{"formula": "CrIr₅", "sg": "Cmmm", "case": "(010) slab, 11.4-Å-thick slab", "xc": "HSE06 hybrid DFT", "density of states N(E) averaged over approximately E_F ± 0.2 eV [states/eV per atom]": 0.636, "DOS spin polarization near E_F [%]": 22.20, "maximum local spin moment [Bohr magnetons]": 2.755}
{"formula": "Au₄Si", "sg": "C222₁", "case": "(001) slab, 7.8-Å-thick slab", "xc": "DFT-LDA", "density of states N(E) averaged over approximately E_F ± 0.2 eV [states/eV per atom]": 0.355}
{"formula": "V₄CrMn", "sg": "P4/mmm", "case": "(110) slab, 8.1-Å-thick slab", "xc": "r2SCAN meta-GGA", "density of states N(E) averaged over approximately E_F ± 0.2 eV [states/eV per atom]": 0.983}
{"formula": "ScAgZn₂", "sg": "F4̄3m", "case": "(110) slab, 11.3-Å-thick slab", "xc": "r2SCAN+SOC", "remark": "doubtful", "density of states N(E) averaged over approximately E_F ± 0.2 eV [states/eV per atom]": 0.504}
{"formula": "Mg₄Ag₃Ge", "sg": "R3̄m", "xc": "r2SCAN meta-GGA", "density of states N(E) averaged over approximately E_F ± 0.2 eV [states/eV per atom]": 0.277}
{"formula": "SrNiGe₂", "sg": "Cmmm", "xc": "HSEsol", "density of states N(E) averaged over approximately E_F ± 0.2 eV [states/eV per atom]": 0.366}
{"formula": "CaAg4Zn2", "sg": "I4/mmm", "case": "(101) surface, 12.5 Å film", "xc": "DFT (PBEsol)", "density of states N(E) averaged over approximately E_F ± 0.2 eV [states/eV per atom]": 0.307}
{"formula": "Au₄Al", "sg": "P2₁3", "case": "(001) slab, 6.9-Å-thick slab", "xc": "HSE06 hybrid DFT", "remark": "doubtful", "density of states N(E) averaged over approximately E_F ± 0.2 eV [states/eV per atom]": 0.296}
{"formula": "HfNbMn2", "sg": "Fm-3m", "case": "(110) surface, 8.7 Å film", "xc": "DFT-LDA", "density of states N(E) averaged over approximately E_F ± 0.2 eV [states/eV per atom]": 1.100, "DOS spin polarization near E_F [%]": -28.43, "maximum local spin moment [Bohr magnetons]": 1.429}
{"formula": "Au3CuIn2Sn6", "sg": "P-3m1", "case": "(10-10) surface, 7.6 Å film", "xc": "DFT (PBEsol)", "density of states N(E) averaged over approximately E_F ± 0.2 eV [states/eV per atom]": 0.366}
{"formula": "La₂PtPd", "sg": "R3̄m", "xc": "DFT (PBEsol)", "density of states N(E) averaged over approximately E_F ± 0.2 eV [states/eV per atom]": 0.519, "mean carrier speed at the Fermi energy [10⁵ m/s]": 5.107, "Hill shear modulus [GPa]": 24.60, "polycrystalline Young's modulus (Hill) [GPa]": 66.57, "elastic stiffness coefficient c11 [GPa]": 107.4, "elastic stiffness coefficient c12 [GPa]": 54.63}
{"formula": "Ti₂Pd₂Ag", "sg": "P4/mbm", "case": "(100) slab, 11.1-Å-thick slab", "xc": "r2SCAN meta-GGA", "density of states N(E) averaged over approximately E_F ± 0.2 eV [states/eV per atom]": 1.156}
{"formula": "MnNi₂Al₃", "sg": "P4/mmm", "xc": "HSE12", "density of states N(E) averaged over approximately E_F ± 0.2 eV [states/eV per atom]": 0.240, "DOS spin polarization near E_F [%]": 1.94, "maximum local spin moment [Bohr magnetons]": 3.596}
{"formula": "ZrCuGa", "sg": "F-43m", "case": "(110) surface, 8.4 Å film", "xc": "DFT (PBEsol)", "density of states N(E) averaged over approximately E_F ± 0.2 eV [states/eV per atom]": 0.648}
{"formula": "Pt₈Ni", "sg": "I4/mmm", "case": "(001) slab, 7.7-Å-thick slab", "xc": "DFT (PBEsol)", "density of states N(E) averaged over approximately E_F ± 0.2 eV [states/eV per atom]": 1.553, "DOS spin polarization near E_F [%]": -14.73, "maximum local spin moment [Bohr magnetons]": 0.904}
{"formula": "AgAl₇", "sg": "R3̄m", "case": "(112̄0) slab, 4.3-Å-thick slab", "xc": "HSEsol", "density of states N(E) averaged over approximately E_F ± 0.2 eV [states/eV per atom]": 0.338}
{"formula": "Ag₅Al", "case": "(101̄0) surface slab, t_film ≈ 9 Å, surface ∥ parent {11-20}_hex", "xc": "DFT-LDA", "remark": "doubtful", "density of states N(E) averaged over approximately E_F ± 0.2 eV [states/eV per atom]": 0.382}
{"formula": "V₇Ru", "sg": "I4/mmm", "xc": "AM05", "density of states N(E) averaged over approximately E_F ± 0.2 eV [states/eV per atom]": 1.123}
{"formula": "BaAgSi", "sg": "P6₃/mmc", "case": "(112̄0) slab, 4.4-Å-thick slab", "xc": "DFT-LDA", "density of states N(E) averaged over approximately E_F ± 0.2 eV [states/eV per atom]": 1.165}
{"formula": "Ga5Ge", "sg": "Cmmm", "xc": "HSE06 hybrid DFT", "density of states N(E) averaged over approximately E_F ± 0.2 eV [states/eV per atom]": 0.321}
{"formula": "La3GaO", "sg": "P4/mmm", "case": "(110) surface, 10.7 Å film", "xc": "DFT-LDA", "density of states N(E) averaged over approximately E_F ± 0.2 eV [states/eV per atom]": 0.990}
{"formula": "BaCoRhGe2", "sg": "I-4m2", "xc": "DFT-LDA", "density of states N(E) averaged over approximately E_F ± 0.2 eV [states/eV per atom]": 0.344}
{"formula": "Y₅Ru₄Ni", "sg": "P4/mmm", "case": "(101) slab, 13.2-Å-thick slab", "xc": "HSE06 hybrid DFT", "density of states N(E) averaged over approximately E_F ± 0.2 eV [states/eV per atom]": 0.390}
{"formula": "WPt5Cu4", "sg": "P4/mmm", "case": "(110) surface, 7.8 Å film", "xc": "HISS", "density of states N(E) averaged over approximately E_F ± 0.2 eV [states/eV per atom]": 0.318}
{"formula": "RuPt8", "sg": "I4/mmm", "case": "(110) surface, 17.6 Å film", "xc": "HSE06 hybrid DFT", "density of states N(E) averaged over approximately E_F ± 0.2 eV [states/eV per atom]": 1.089}
{"formula": "CmPd₃", "sg": "Pm3̄m", "case": "(111) slab, 4.7-Å-thick slab", "xc": "DFT (PBEsol)", "remark": "not the ground state", "density of states N(E) averaged over approximately E_F ± 0.2 eV [states/eV per atom]": 0.515, "DOS spin polarization near E_F [%]": 10.67, "maximum local spin moment [Bohr magnetons]": 6.633}
{"formula": "hcp aluminum", "case": "(101̄1) slab, 19.6-Å-thick slab", "xc": "BLYP", "density of states N(E) averaged over approximately E_F ± 0.2 eV [states/eV per atom]": 0.397}
{"formula": "ScZr8", "sg": "P6/mmm", "case": "(10-10) surface, 14.9 Å film", "xc": "HSE06 hybrid DFT", "density of states N(E) averaged over approximately E_F ± 0.2 eV [states/eV per atom]": 0.871}
{"formula": "Pt2PdB", "sg": "Cmcm", "xc": "r2SCAN meta-GGA", "density of states N(E) averaged over approximately E_F ± 0.2 eV [states/eV per atom]": 0.438}
{"formula": "TiAlV₂C₄", "sg": "C2/m", "case": "(010) slab, 7.4-Å-thick slab", "xc": "DFT (PBEsol)", "density of states N(E) averaged over approximately E_F ± 0.2 eV [states/eV per atom]": 0.416}
{"formula": "Sc₆Te₂Se", "sg": "C2/m", "case": "(010) slab, 3.8-Å-thick slab", "xc": "DFT (PBEsol)", "density of states N(E) averaged over approximately E_F ± 0.2 eV [states/eV per atom]": 1.619}
{"formula": "La₃Zn₂Al", "sg": "P4/mmm", "xc": "BEEF-vdW", "density of states N(E) averaged over approximately E_F ± 0.2 eV [states/eV per atom]": 1.090}